Within GGA-PBEsol, the (110) surface of LaPt (space group Fm-3m) (8.4 Å film) is found to have a surface formation energy of 1.1 J/m². Within r2SCAN+SOC, orthorhombic BiSc5Se4 (space group Immm) is found to have a formation energy from the elements of -1.6 eV atom⁻¹.